Computed values

When rhombohedral Al₂AgBa (R-3m) is calculated with LDA, the D(E) averaged from about 0.2 eV below to about 0.2 eV above EF is 0.818 states/eV per atom and the average electron speed at the Fermi level is 4.107 10⁵ m/s.
When rhombohedral SbCoF₆ (R-3) is calculated with PET-OMat-S (machine-learned potential), the bulk modulus K is 15 GPa.
When rhombohedral CaBaSe₂ (R-3m) (same cell size and shape as BaCaTe₂) is calculated with HSE, the computed VBM–CBM gap is 3.06 eV.
We ran HSE06+D3(BJ) on rhombohedral Sb₂Se₂Te (R3m) (uniaxially strained by +1.2% along [1-100]) and found that its computed Eg^dir is 0.425 eV, its total energy per atom referenced to zero strain is 0.698 meV/atom and its uniaxial tensile stress (negative in compression) is 0.874 GPa.
When rhombohedral Rh₄VMg₃ (R-3m) is calculated with PET-MAD-S 1.6 (machine-learned potential), the VRH shear modulus G is 77.64 GPa, the aggregate Young's modulus Y (VRH) is 196.8 GPa, the elastic stiffness c11 is 246.1 GPa, the elastic stiffness c12 is 93.32 GPa, the elastic stiffness c13 is 86.63 GPa and the elastic stiffness c33 is 245.9 GPa.
When hexagonal Ag₃CuTi₂ (P-6m2) (under biaxial strain of +1.5% in the (11-20) plane, other dimensions fixed) is calculated with r²SCAN, the average nearest-neighbor distance is 2.622 Å, the minimum first-shell distance around Cu is 2.647 Å and the longest Cu–X distance (X = first-shell neighbor) is 2.982 Å.
When rhombohedral BAl₄PSb₄ (R3m) is calculated with MS-PBEl, the D(E) averaged from about 0.2 eV below to about 0.2 eV above EF is 0.026 states/eV per atom.
When CdNbPd2 (P4/mmm) is calculated with BEEF-vdW, the elastic Debye temperature θD is 298.4 K.
We ran PET-MAD-S 1.6 (machine-learned potential) on Zn4SiGeO8 (F-43m) and found that its VRH shear modulus G is 76.10 GPa, its aggregate Young's modulus Y (VRH) is 201.8 GPa, its elastic stiffness c11 is 271.9 GPa, its elastic stiffness c12 is 154.4 GPa, its elastic stiffness c44 is 90.47 GPa and its Poisson's ratio (Hill) is 0.326.
We ran r²SCAN on monoclinic HgZn₂AgMg₂ (C2/m) and found that its computed VBM–CBM gap is 0.00 eV.
When tetragonal Ni₂CoFe (P4/mmm) (-1% equibiaxial strain in (001)) is calculated with HISS (remark: doubtful: it relaxed to a cell whose proportions differ from the given one's by over 8%), the computed VBM–CBM gap is 0.00 eV.
When hexagonal AgBa₂LiP₂ (P-6m2) is calculated with GGA-PBEsol, the volume is 24.9 Å³/atom.
We ran MACE-MPA-0 (machine-learned potential) on rhombohedral GaInNAs (R3m) (-3% equibiaxial strain in (0001)) and found that its total energy per atom referenced to zero strain is 12.19 meV/atom and its average in-plane stress (tensile positive) is -3.225 GPa.
We ran Tersoff (force field) on orthorhombic tridymite (SiO2) (C2221) (+1% biaxial strain in the (001) plane, other dimensions held) and found that its total energy per atom referenced to zero strain is 1.536 meV/atom and its average in-plane stress (tensile positive) is 1.522 GPa.
We ran WC on RbClF2 (R-3m) (on the lattice of KClF2) and found that its computed Eg^dir is 3.586 eV.
We ran GGA-PBEsol on tetragonal In₂B₃N₅ (I-4m2) and found that its lowest optical-branch frequency at the BZ center (negative for an imaginary mode) is 40.76 cm-1.